Simulation summary

At the r2SCAN+rVV10 level, a hexagonal BN (0001)/CrCl3 (0001) junction shows a work of separation W_sep of 0.283 J/m², a minimum interfacial distance of 3.35 Å and an interfacial dipole energy of -0.0657 eV.

At the r2SCAN+rVV10 with HSE06 band edges level, CdTe (100) grown on ThOTe (001) shows a hole barrier from CdTe into ThOTe of 0.556 eV and an electron barrier from ThOTe into CdTe of 1.31 eV.

At the r2SCAN+rVV10 with HSE06 band edges level, Au (100) on top of CuFeO2 (01-12) (remark: this method failed a lab check: a barrier's change between two metals on one substrate) shows a Schottky barrier Φn of 0.779 eV and a Schottky barrier Φp of 0.936 eV.

According to r2SCAN+rVV10, Fd-3m LaMg2(100) on Fm-3m TiC(100) has a work of separation W_sep of 2.09 J/m², a minimum interfacial distance of 2.16 Å and a work function difference (LaMg2 minus TiC) of -1.06 eV.

According to r2SCAN+rVV10, Pt (001) on top of rock salt-type KCl (001) (remark: this method failed a lab check: a work of adhesion's change between two substrates) has a work of separation W_sep of 0.570 J/m², a work of adhesion Wad (at most 2γ_metal) of 0.569 J/m² and a wetting angle θ of 141 °.

At the r2SCAN+rVV10 level, I4/mcm Ta2B(101) on I-42d CuGaSe2(110) (remark: this method failed a lab check: work of separation) shows a work of separation W_sep of 2.76 J/m².

According to r2SCAN+rVV10, an InAs (110)/ZnTe (110) junction has a work of separation W_sep of 1.11 J/m², a minimum interfacial distance of 2.42 Å and an interfacial dipole energy of -0.0772 eV.

At the r2SCAN+rVV10 level, a SnO2 (110)/CaIr2P2 (10-10) junction shows a work of separation W_sep of 1.80 J/m², a minimum interfacial distance of 2.21 Å and an interfacial dipole energy of 2.48 eV.

At the DFT (r2SCAN) level, Zr6C5 (space group C2/m, no. 12) shows a density of 6.39 g cm⁻³, an energy above the lowest-energy combination of other phases of -15 meV atom⁻¹, a cohesive energy of 7.54 eV per atom and a density of states at the Fermi energy of 0.23 per eV per atom.

According to r2SCAN+rVV10, a Na (110)/WN (10-10) junction has a work of separation W_sep of 1.32 J/m², a minimum interfacial distance of 2.30 Å and a work function difference (Na minus WN) of -2.12 eV.

According to r2SCAN+rVV10 with HSE06 band edges, a vertical Bi2Se3/WSTe heterostructure of monolayers (remark: unreliable, as it has next to no gap) has an electron barrier from WSTe into Bi2Se3 of -1.97 eV.

According to r2SCAN+rVV10 with HSE06 band edges, TiO2 (112) [I41/amd] grown on SrMoO4 (001) has a hole barrier from TiO2 into SrMoO4 of 0.850 eV and an electron barrier from SrMoO4 into TiO2 of -0.740 eV.